First-principles data

1. reaction Mo(N(CH3)2)4(g) + 2 BH3(g) → Mo(s) + 2 BH2N(CH3)2(g) + 2 CH2NH(g) + 2 CH4(g): rev-vdW-DF2 (remark: this method missed its lab check, putting depositions too far uphill) ΔE_rxn (electronic) -3.97 eV, free energy change of the reaction at 200 °C, 1 bar of each gas -6.04 eV, free energy change of the reaction at 300 °C, 1 bar of each gas -6.48 eV, free energy change of the reaction at 400 °C, 1 bar of each gas -6.90 eV
2. BN [F4̄3m], H interstitial at the (111) intrinsic stacking fault, q = +1: DFT (r2SCAN) (remark: not checked against measurements) minimum segregation energy over sites in the planar fault, for the side of the polar fault on which the defect has the lower energy, negative if bound to the fault -0.144 eV
3. the transition state of the gas-phase reaction NH3 + Si(CH3)(OSiH3)3 → CH4 + Si(NH2)(OSiH3)3, singlet path; second reactant: a molecular model of a methyl; surface modeled: a low-k organosilicate: ωB97X-D3(BJ) length of the breaking H–N bond 1.17 Å, H-N Mayer bond order (breaking bond) 0.55, length of the breaking Si–C bond 2.41 Å, Si-C Mayer bond order (breaking bond) 0.57, d(H–C) of the forming bond 1.55 Å, Mayer bond order (MBO) of the H–C bond being formed 0.37
4. bixbyite In₂O₃, Va_In–F_O, charge -1, spin 1/2, on the In site with 6 O at a mean 2.19 Å, about C1 symmetry, nucleus: In with 6 O at 2.11 to 2.27 Å, 2.27 Å from the atom with the most spin: DD-PBE0 on HSE06 geometries (remark: this charge is never the stable one) spin-up minus spin-down electron count in the atom's Voronoi cell -0.005 electrons
5. a single Ru adatom on W(110) with Pd in a quarter of its top layer: transition-state theory on r2SCAN+rVV10 (remark: not checked against measurements; a lower route may have been missed; a lower site may have been missed; the added element's arrangement is assumed; the prefactor is assumed, and may be tenfold off) single-path rate of place exchange between adatom and surface atom at 25 °C 3.7e-14 s⁻¹, single-path rate of place exchange between adatom and surface atom at 100 °C 5.7e-09 s⁻¹, single-path rate of place exchange between adatom and surface atom at 250 °C 0.0046 s⁻¹, single-path rate of place exchange between adatom and surface atom at 400 °C 8.6 s⁻¹
6. monoclinic HfO₂, Ruᵢ defect, net spin moment: 1 μB for charge +3, 2 μB for charge +2: DFT (r2SCAN) (remark: a lower electronic state was found; the spin is unsure; such barriers missed their lab check, and real ones can be far lower) activation barrier for capture of an electron at charge +3, Marcus model 0.55 eV
7. gaseous Mg(acac)2(NH3), acac: acetylacetonato: PBE0-D3(BJ) shortest Mg-O distance, centre to ligand 1.976 Å, upper end of the range of central Mg to ligand O distances 2.018 Å, Mg-L bond length (L bound through N) 2.188 Å, q_IAO of the central Mg 1.64 e, atoms-in-molecules (AIM) charge of the central Mg atom 1.77 e
8. isolated neutral N–Cs diatomic system, lowest electronic state found, classical scattering, repulsive part of the potential, vs. center-of-mass energy: scalar-relativistic PBE0 (remark: not checked against measurements) MTCS at 100 eV 3.12 Å², MTCS at 300 eV 1.84 Å², MTCS at 1000 eV 0.874 Å², MTCS at 3000 eV 0.391 Å²
9. amorphous InGaZnO_x (In/Ga/Zn molar ratio 2/1/3), In atom (bonded to 6 O at 2.12 to 2.51 Å), non-defective cell, melt-quench realization 2: LAK on r2SCAN geometries (remark: such values missed their lab check, which had only other elements; a learned potential made the glass) quadrupole coupling constant C_Q of ¹¹⁵In 210 MHz
10. interface between Ta-terminated rocksalt TaN(111) and fcc Al(111), bottom-to-top order, 13:16 surface-cell match, maximum strain 0.4%, 14° twist between close-packed rows of successive crystals: DFT (r2SCAN) (remark: an idealized interface) interlayer spacing (between the lower TaN and the upper Al) 2.32 Å, d_min(N–Al) across the lower TaN/upper Al interface 3.55 Å, d_min(Ta–Al) across the lower TaN/upper Al interface 2.64 Å
11. AlN (wurtzite), O content 6.25% of anion sites, compensating cation vacancies 2.08% of cation sites, Al₄₇N₄₅O₃ supercell, -3% biaxial strain in the (0001) film plane: DFT (LDA) (remark: not checked against measurements) c-axis longitudinal speed of sound under open-circuit conditions 11.47 km/s
12. SiClI2 adsorbed on Ru/Si-terminated CsCl-type RuSi(110): RPBE//rev-vdW-DF2 (remark: the same calculation in rev-vdW-DF2 missed its lab check) reaction energy of formation from gaseous HCl, SiH₄, HI and H₂ -2.89 eV
13. α-CaF₂, Tiᵢ defect: DFT (r2SCAN) (remark: the guest may have taken a host atom's site) nearest-neighbor Ti-F distance (charge state +4) 1.90 Å, nearest-neighbor Ti-F distance (charge state +3) 1.96 Å
14. pristine TiN (100) facet, N atom (in C6H18HfN3; bonded to 2 C and Hf) of the adsorbed product of the step Hf(NMe2)4 → Hf(NMe2)3* + NMe2*, θ = 0.86 nm⁻²: RPBE ΔSCF on r2SCAN+rVV10 geometries (remark: its lab check passed, but had no case like this; the program warned about the relaxation's electronic state; the product may have lower forms; the hole is probably overscreened in this small cell) N 1s BE (vs. EF, one-point calibration to experiment) 399.13 eV, N 1s core-level shift with respect to the substrate line 1.91 eV
15. adatom of Cl on free-standing puckered monolayer SnSe: hybrid DFT (HSE06) (remark: such values missed their lab check) (1+/1-) defect level above the top of the valence band 0.43 eV, (1+/1-) defect level below the bottom of the conduction band 1.17 eV, (+1/-1) charge transition level relative to the vacuum level -4.34 eV
16. amorphous In-Zn oxide (In:Zn = 1:1), In atom (neighbours O at 2.05, 2.08, 2.14, 2.19 and 2.29 Å; nearest metal Zn at 2.97 Å; 2.9 Å from the defect) at interstitial H (charge 0; as H on metal; nearest metals Zn at 1.8 Å, Zn at 1.8 Å, In at 2.9 Å, In at 3.0 Å and Zn at 3.2 Å): DFT (r2SCAN) (remark: a learned potential made the glass; the structure isn't a minimum in HSE06; this method's Ga and In couplings were 30 to 70% too small in two measured radicals; the isotropic part lacks core polarization; this form is never the stable one in HSE06) isotropic ¹¹⁵In HFCC -49.3 MHz, principal ¹¹⁵In hyperfine coupling constant of least magnitude -47.5 MHz, principal hyperfine parameter Aii of ¹¹⁵In (second largest in magnitude) -48.5 MHz, ¹¹⁵In hyperfine interaction along the principal axis of strongest coupling -51.9 MHz
17. hydrogenated a-C containing 36 atom % H (C₉₆H₅₄ supercell), one CH4 molecule, at the saddle point for passage through one cell's bottleneck, whose centre lies 1.65 Å from the closest atom of the undistorted glass network, closest approach 1.74 Å between H and H: r2SCAN+rVV10 (remark: the glass is a bond-switching model) q_Bader(molecule) -0.02 e, internuclear distance of the longest bond in the molecule 1.087 Å, maximum atomic displacement of the glass 0.41 Å, glass strain energy 0.63 eV
18. bare Ir(111), reaction Pt(MeCp)Me3 → C9H15Pt* + H* (dissociative adsorption), 1.02 nm² cell: r2SCAN+rVV10 d(H–C) at the TS (bond cleaved) 1.36 Å, lower bound on the imaginary frequency of the transition state 620 cm-1
19. an O vacancy near the interface of amorphous HfO2 on monolayer WSe2, 2.0 Å into the amorphous HfO2 from interface 1, total charge 0, reaction: the O vacancy + H2 → 2 H on its cations: r2SCAN+rVV10 (remark: one path at one site in one model; the H2 is bound to the site; a doubtful saddle; no saddle lies above both ends; not checked against measurements) barrier height for the reverse reaction 1.71 eV
20. SiO2 on Si(001) (model 3), added P atom (bonded to 3 Si at 2.24 to 2.30 Å; 0.8 Å into the Si from the interface) at a Si dangling bond (backed by three Si, a centre of the Pb family) with P in place of the Si (charge 0; 0.8 Å into the Si from the interface) in a stack: hybrid DFT (HSE06) (remark: one small model of the interface) IAO partial charge on P in the ground state -0.28 e
21. amorphous InGaZnO_x (In/Ga/Zn molar ratio 5/1/6), O atom (bonded to 4 In; 3.24 Å from the defect) at an O vacancy (charge 0; the missing O was bonded to 1 In, 1 Ga and 1 Zn; nearest metals Ga at 1.5 Å, Zn at 1.7 Å, In at 2.4 Å, Zn at 3.2 Å and In at 3.7 Å): DFT (r2SCAN) (remark: such values missed their lab check; a learned potential made the glass) C_Q(¹⁷O) 3.64 MHz, quadrupolar asymmetry 0.08
22. transition state of the gas-phase ligand metathesis of SiHCl₃ with Al(CH₃)₃ yielding SiCl₃CH₃ and AlH(CH₃)₂, singlet-state reaction: ωB97X-D3(BJ) d(Al–H) of the forming bond 1.68 Å, Mayer bond order (MBO) of the Al–H bond being formed 0.41
23. 180° ferroelectric domain wall lying in the (112̄0) plane of wurtzite AlN, armchair inversion domain wall, biaxial strain of +3% normal to the polar axis: HSE06 on r2SCAN+rVV10 geometries (remark: not checked against measurements; small changes of the gap are unreliable) calculated band gap (of a single domain, on the supercell's k-mesh) 5.0 eV, calculated band gap (with the walls, on the supercell's k-mesh) 4.9 eV, valence band maximum relative to that of a single domain 0.08 eV, conduction band edge relative to a single domain's -0.03 eV
24. amorphous Ga-Zn oxide (Ga:Zn = 1:5), Zn atom (neighbours O at 1.92, 1.96, 1.99 and 2.10 Å; nearest metal Zn at 2.79 Å; 4.49 Å from the defect) at an O vacancy (charge +1; the missing O was bonded to 1 Ga and 3 Zn; nearest metals Ga at 1.5 Å, Zn at 1.9 Å, Zn at 2.2 Å, Zn at 2.3 Å and Zn at 3.4 Å): HSE06 on r2SCAN geometries (remark: a learned potential made the glass; this form is never the stable one in HSE06) atomic s spin population ρs in the PAW sphere 0.002 electrons, p component of the local spin magnetization in the PAW sphere 0.003 electrons, d-projected spin population within the atomic PAW sphere 0.002 electrons
25. Nb substitutional at the Mo site of freestanding single-layer 2H-MoTe₂: hybrid DFT (HSE06) favoured charge state q for EF in the middle of the gap -1 e, largest stable q (signed) 0.00 e, smallest stable q (signed) -1 e
26. an isolated pair of neutral Ge and Ru atoms, lowest electronic state found, spin-unrestricted: scalar-relativistic r2SCAN twice the total spin projection (2S_z) at 0.35 Å 0.00, twice the total spin projection (2S_z) at 0.4 Å 0.00, twice the total spin projection (2S_z) at 0.45 Å 2, twice the total spin projection (2S_z) at 0.5 Å 2, twice the total spin projection (2S_z) at 0.6 Å 0.00, twice the total spin projection (2S_z) at 0.7 Å 0.00
27. Si [Fd3̄m], La interstitial at the 90° Shockley partial dislocation, Burgers vector 1/6⟨112⟩, line along ⟨110⟩, glide plane (111), core structure: glide set, with the double-period reconstruction, one defect per 15.4 Å of line: dielectric-dependent r2SCAN hybrid on r2SCAN geometries (remark: the same calculation in r2SCAN missed its lab check) defect–dislocation binding energy for q = +1, positive for attraction 2.94 eV
28. β-Si₃N₄, Feᵢ defect, spin state with total moment 2 μB for defect charge 0 and 3 μB for defect charge -1, metastable form of the defect at charge 0: HISS (remark: a lower electronic state was found; such values missed their lab check) relaxation energy in charge state 0, from the equilibrium geometry of charge state -1 1.14 eV, mean number of phonons emitted (Huang–Rhys factor) on relaxing in charge state 0 from the charge -1 geometry 32, effective vibrational quantum ħΩ at charge 0 along the generalized coordinate Q between charge states 0 and -1 30 meV, relaxation energy in charge state -1, from the equilibrium geometry of charge state 0 0.88 eV, mean number of phonons emitted (Huang–Rhys factor) on relaxing in charge state -1 from the charge 0 geometry 27, effective vibrational quantum ħΩ at charge -1 along the generalized coordinate Q between charge states 0 and -1 27 meV
29. antipolar orthorhombic (Pbca) Hf0.25Zr0.75O2, stress-free, one quasi-random Zr24Hf8O64 cell: HSE06 on r2SCAN+rVV10 geometries calculated band gap 5.5 eV
30. isolated neutral Cd–Bi diatomic system, lowest electronic state found, head-on collision, vs. center-of-mass energy: scalar-relativistic Hartree-Fock (remark: not checked against measurements; lacks spin-orbit coupling, which matters here) minimum interatomic separation R_min in a collision at 1 eV 2.527 Å, minimum interatomic separation R_min in a collision at 3 eV 2.238 Å, minimum interatomic separation R_min in a collision at 10 eV 1.892 Å, minimum interatomic separation R_min in a collision at 30 eV 1.595 Å, minimum interatomic separation R_min in a collision at 100 eV 1.297 Å
31. Ge(111) with a monolayer of Cl (one on each outermost Ge atom), etch step (*Ge)3GeCl + HF(g) → (*Ge)3GeF + HCl(g) (HF replacing Cl), 1.25 nm² surface cell: HSE06-D3(BJ)//r2SCAN+rVV10 with a ωB97M-V cluster correction (remark: r2SCAN+rVV10 missed its lab check on barriers) Ea (from the adsorbed state) 1.34 eV, transition-state energy relative to the separated reactants 1.22 eV, reverse barrier from the adsorbed products 1.04 eV
32. product complex of the gas-phase ligand exchange Ti(N(CH3)2)4 + Al(CH3)3 → Ti(N(CH3)2)3(CH3) + Al(N(CH3)2)(CH3)2, singlet spin state: PBE0-D3(BJ)//ωB97X-D3(BJ) (remark: not checked against measurements) relative enthalpy at 298 K (vs. separated reactants) -107.8 kJ/mol